cubic NbTl3Te4 in I-43m, No. 217 was studied in HSE06, where its theoretical smallest direct band-gap energy Eg,dir equals 1.82 eV.
Within r²SCAN+rVV10, tetragonal RbOH in P4mm, No. 99 is found to have a theoretical smallest direct band-gap energy Eg,dir of 4.60 eV.
Within HSE06, rhombohedral GeTe in R-3m, No. 166 is found to have a theoretical smallest direct band-gap energy Eg,dir of 0.40 eV.
Cs3BiF6 in Fm-3m was studied in r2SCAN, where its theoretical smallest direct band-gap energy Eg,dir equals 5.24 eV.
orthorhombic CeRaO3 in Imma, No. 74 was studied in HSE06, where its theoretical smallest direct band-gap energy Eg,dir equals 4.09 eV.
orthorhombic RhCeAs in Pnma, No. 62 was studied in r2SCAN, where its theoretical smallest direct band-gap energy Eg,dir equals 0.08 eV.
Within HSE06, rhombohedral TlAlS2O8 in R-3m, No. 166 is found to have a theoretical smallest direct band-gap energy Eg,dir of 6.17 eV.
Within r²SCAN+rVV10, triclinic K2RbAs7 in P1, No. 1 is found to have a theoretical smallest direct band-gap energy Eg,dir of 1.71 eV.